Calculated properties

PBE0-D3(BJ) run on gas-phase reaction TiCp2Me2 + H2 → TiCpHMe2 + CpH (remark: not checked against measurements) finished: enthalpy of reaction at 298 K = 161.3 kJ mol⁻¹, entropy of reaction at 298 K and 1 bar = 98 J/(mol K)